According to r2SCAN+rVV10, triclinic C24H23NO5S (P1, triclinic) has an electron effective mass for density of states calculations of 7.4 m_0, a conduction band effective density of states Nc at 300 K of 5.1e+20 per cm³, a gap to the next-higher conduction band of 1.27 eV, an effective mass (holes) of 19 m_0, a mdh* of 12 m_0 and an effective density of states at the valence band edge at 300 K of 1.1e+21 per cm³.
At the r2SCAN+rVV10 level, triclinic C18H16N14O2Zn (P-1, triclinic) shows an electron effective mass for density of states calculations of 4.8 m_0, a conduction band effective density of states Nc at 300 K of 2.6e+20 per cm³, a gap to the next-higher conduction band of 0.23 eV, an effective mass (holes) of 5.1 m_0, a mdh* of 9.1 m_0 and an effective density of states at the valence band edge at 300 K of 6.9e+20 per cm³.
At the r2SCAN level, monoclinic KCoCrSe3 (P21/m, monoclinic) shows an electron effective mass for density of states calculations of 5.8 m_0, a conduction band effective density of states Nc at 300 K of 3.5e+20 per cm³, an energy offset of the next same-spin conduction band of 0.00 eV, an effective mass (holes) of 0.90 m_0, a mdh* of 1.8 m_0 and an effective density of states at the valence band edge at 300 K of 6e+19 per cm³.
At the r2SCAN level, rhombohedral Ba3YRhO6 (R-3c, rhombohedral) shows an electron effective mass for density of states calculations of 8.1 m_0, a conduction band effective density of states Nc at 300 K of 5.8e+20 per cm³, a gap to the next-higher conduction band of 0.00 eV, an effective mass (holes) of 7.1 m_0, a mdh* of 9.1 m_0 and an effective density of states at the valence band edge at 300 K of 6.9e+20 per cm³.
According to r2SCAN, rhombohedral RbErO2 (R-3m, rhombohedral) has an electron effective mass for density of states calculations of 1.3 m_0, a conduction band effective density of states Nc at 300 K of 3.7e+19 per cm³, a gap to the next-higher conduction band of 2.61 eV, an effective mass (holes) of 2.1 m_0, a mdh* of 6.6 m_0 and an effective density of states at the valence band edge at 300 K of 4.3e+20 per cm³.
According to r2SCAN+rVV10, monoclinic CsAgYBr5 (C2/c, monoclinic) has an electron effective mass for density of states calculations of 0.64 m_0, a conduction band effective density of states Nc at 300 K of 1.3e+19 per cm³, a gap to the next-higher conduction band of 0.44 eV, an effective mass (holes) of 1.6 m_0, a mdh* of 1.5 m_0 and an effective density of states at the valence band edge at 300 K of 4.5e+19 per cm³.
At the r2SCAN level, Li2Mg3NpS6 (C2/m) shows an electron effective mass for density of states calculations of 9.9 m_0, a conduction band effective density of states Nc at 300 K of 7.8e+20 per cm³, an energy offset of the next same-spin conduction band of 0.00 eV, an effective mass (holes) of 6.7 m_0, a mdh* of 6.3 m_0 and an effective density of states at the valence band edge at 300 K of 3.9e+20 per cm³.
At the r2SCAN+U level, RbCoAsF6 (P1) shows an electron effective mass for density of states calculations of 22 m_0, a conduction band effective density of states Nc at 300 K of 2.6e+21 per cm³, an energy offset of the next same-spin conduction band of 0.19 eV, a separation between Ec↑ and Ec↓ of 0.79 eV, an effective mass (holes) of 24 m_0 and a mdh* of 8.1 m_0.